DFT (r2SCAN) run on rhombohedral Sc₃VRu₄ (space group R3̄m), W incorporated on the vanadium sublattice, 1 out of 4 finished: energy of substitution = 0.0 eV
DFT (PBEsol) run on monoclinic Ba₂BiNbO₆ (space group C2/c), Sr incorporated on the Ba sublattice (site 2 of 2), 1 out of 8 finished: energy of substitution = 0.1 eV
DFT (PBEsol) run on monoclinic Al₇PAs₆ (space group Cm), Ge incorporated on the As sublattice (site 6 of 6), 1 out of 18 finished: energy of substitution = 1.9 eV
MS-PBEl run on δ-Pd2Al3 (space group P-3m1), Rh substituting for Al (6-fold site), 1 in 27 (remark: doubtful: it includes the strain energy of another functional's geometry) finished: energy of substitution = 2.4 eV
DFT (PBEsol) run on trigonal Sc₃MnAl₃Si₂ (space group P31m), Sn incorporated on the Si sublattice, 1 out of 6 (remark: not the ground state) finished: energy of substitution = 0.9 eV
PET-OMat-S (machine-learned potential) run on Fe3PtPdNi3 (space group P4mm), Co substituting for Pd, 1 in 4 finished: energy of substitution = 0.0 eV
DFT (r2SCAN) run on Zn₂SiO₄ phase II, Te incorporated on the Si sublattice, 1 out of 4 finished: energy of substitution = 7.4 eV
OFR2 run on orthorhombic HfZr₃C₂N₂ (space group Pmm2), Mo incorporated on the Zr sublattice (site 3 of 3), 1 out of 12 (remark: doubtful: it includes the strain energy of another functional's geometry) finished: energy of substitution = 2.5 eV
rev-vdW-DF2 run on tetragonal Pt₃Al (space group P4/mbm), Na incorporated on the Al sublattice, 1 out of 8 (remark: doubtful: it includes the strain energy of another functional's geometry) finished: energy of substitution = 3.0 eV
DFT (LDA) run on In4Ga4As3Sb5 (space group Pmm2), Sn substituting for Sb (site 2 of 5), 1 in 10 (remark: doubtful: it includes the strain energy of another functional's geometry) finished: energy of substitution = 0.4 eV
DFT (PBEsol) run on trigonal Ga₅Al₃N₅P₃ (space group P3m1), In incorporated on the Ga sublattice (site 4 of 5), 1 out of 15 finished: energy of substitution = 1.7 eV
DFT (LDA) run on h-YInO₃, Mo incorporated on the In sublattice, 1 out of 6 (remark: doubtful: it includes the strain energy of another functional's geometry) finished: energy of substitution = 1.1 eV
DFT (PBEsol) run on cubic Laves phase NbCr₂, Re incorporated on the Cr sublattice, 1 out of 16 finished: energy of substitution = -0.2 eV
BLYP run on tetragonal SrRhPF (space group P4/nmm), Sb incorporated on the P sublattice, 1 out of 8 (remark: doubtful: it includes the strain energy of another functional's geometry) finished: energy of substitution = 1.0 eV
DFT (r2SCAN) run on SrCr2P2 (space group I4/mmm), La substituting for Sr, 1 in 5 finished: energy of substitution = -0.7 eV
SG4 run on tetragonal RhPd₂Cu₉ (space group P4/mmm), Zn incorporated on the Pd sublattice, 1 out of 8 (remark: doubtful: it includes the strain energy of another functional's geometry) finished: energy of substitution = -0.2 eV